Calculated properties

1. Fe substituting for Mo next to O substituting for S in free-standing single-layer 2H-MoS₂: r²SCAN+rVV10 (remark: not checked against measurements) pairing energy (energy cost of separating the pair) for neutral defects 0.05 eV
2. gallium zinc oxide (amorphous, 1 Ga per 2 Zn), Ga atom (bonded to 4 O at 1.77 to 1.91 Å), non-defective cell, melt-quench realization 5: HSE06 on r²SCAN geometries (remark: such values missed their lab check; a learned potential made the glass) gallium-71 quadrupolar coupling C_Q -22.1 MHz